* LiOsIr$_2$ in Imm2, orthorhombic: DFT (r2SCAN) modulus of rigidity 97.2 GPa, Young's modulus 260 GPa
* half-Heusler ScAuSn in F-43m, (111) surface: DFT (r2SCAN) (remark: may be polar) specific surface energy 1.35 J m-2
* CaBe2P2 in P-3m1: DFT (r2SCAN) net magnetic moment μ 0.00 μ_B/atom
* Ti$_4$Sn in Imma, orthorhombic, (013) face: DFT (r2SCAN) specific surface energy 1.74 J m-2
* GdNi$_3$ in R$\bar{3}$m, rhombohedral: DFT (r2SCAN) K$_0$ 139 GPa
* Mn$_2$Pd$_5$Zn in Pbam, orthorhombic, (031) face: DFT (r2SCAN) specific surface energy 1.64 J m-2
* LiMn2N3 in Cmc21: PBEsol+DMFT at 600 K magnetic-ion share of the DMFT DOS at the gap edge where that share is smaller (0 if gapless or if a wide band sets the gap) 0.00 %, DMFT lasting moment m averaged over the Mn sites 1.90 Bohr magnetons
* ordered ZnSe$_{0.2}$S$_{0.8}$ in I$\bar{4}$m2, tetragonal: r2SCANh E$_f$ -1.00 eV atom⁻¹